Computed values

Zr2NiAl3 (R-3m), (02-21) surface; r²SCAN; surface energy 1.87 J/m²
Sc5Ir3 (P63/mcm), (10-12) surface; r²SCAN; work function 3.39 eV
ScNiGe (Pnma); r²SCAN; root-mean-square Fermi velocity 4.11 10⁵ m/s; plasma frequency along a 3.15 eV; plasma frequency along b 4.45 eV; plasma frequency along c 2.82 eV
orthorhombic silicon monoselenide (SiSe) (Cmc2$_{1}$, orthorhombic); r2SCAN+D4; density 3.62 g/cm³